Calculated properties

HSE03 gives InAlAs2 in Amm2 a near-Fermi-level density of states (DOS, window half-width ≈ 0.4 eV) of 0.301 states/eV per atom.
HSE06 predicts that a neutral Ge-on-Rh antisite (site 3 of 3) in Sr2Rh5Ge4 in Fmmm (33-atom cell) has a near-Fermi-level density of states (DOS, window half-width ≈ 0.4 eV) of 0.297 states/eV per atom.
rVV10 predicts that a neutral arsenic self-interstitial in As in P-3m1 (36 atoms/cell) has a near-Fermi-level density of states (DOS, window half-width ≈ 0.4 eV) of 0.166 states/eV per atom.
r²SCAN predicts that a neutral Cu-on-Zn antisite (site 3 of 3) in Cu6Zn6In in C2/m (26-atom cell) has a near-Fermi-level density of states (DOS, window half-width ≈ 0.4 eV) of 0.235 states/eV per atom.
r²SCAN predicts that chromium-site molybdenum (9-fold site) in Cr2As in P4/nmm (1-in-16 replacement) (remark: doubtful) has a near-Fermi-level density of states (DOS, window half-width ≈ 0.4 eV) of 0.555 states/eV per atom, a spin polarisation near the Fermi level of -7.65 %, a total magnetic moment per cell of 2.805 μB and a maximum local spin moment of 3.327 μB.
r²SCAN+rVV10 predicts that Co2RhPd12 in C2/m (remark: doubtful: the cells may be in different spin or electronic states, so their differences needn't come from the stated change) has a near-Fermi-level density of states (DOS, window half-width ≈ 0.4 eV) of 1.126 states/eV per atom.
OFR2 predicts that TiRh4Al3 in P4/mmm has a near-Fermi-level density of states (DOS, window half-width ≈ 0.4 eV) of 0.542 states/eV per atom.
r²SCAN gives bismuth-site cadmium in PdSn6Bi2 in P31m (1-in-6 replacement) a near-Fermi-level density of states (DOS, window half-width ≈ 0.4 eV) of 0.420 states/eV per atom.